First-principles data

Li2PoS3 in P21/c was studied in r²SCAN, where its principal EFG component V_zz at the Po site equals -31.8 ×10²¹ V/m² and its η_Q(Po) equals 0.53.
PbTh2N2 in I4/mmm was studied in r²SCAN, where its electron occupation of the 6s subshell per lead atom equals 1.7, its occupied Pb 6s band center relative to the Fermi level equals -7.98 eV, its electron occupation of the 6p subshell per lead atom equals 2.8, its occupied Pb 6p band center relative to the Fermi level equals -0.92 eV, its electron occupation of the 6d subshell per thorium atom equals 1.9 and its occupied Th 6d band center relative to the Fermi level equals -3.12 eV.
Within r²SCAN+U, monoclinic CoKRbO3 in P21/m is found to have an energy above hull (E_hull) of 39 meV atom⁻¹ and a volumetric mass density of 4.07 g/cm3.
tetragonal Pd2SrSi2 in P4/nmm was studied in r²SCAN, where its shear modulus G equals 43.2 GPa, its Young's modulus equals 113 GPa, its Poisson ratio equals 0.31, its volumetric mass density equals 6.39 g/cm3, its B equals 100 GPa and its A^U equals 0.61.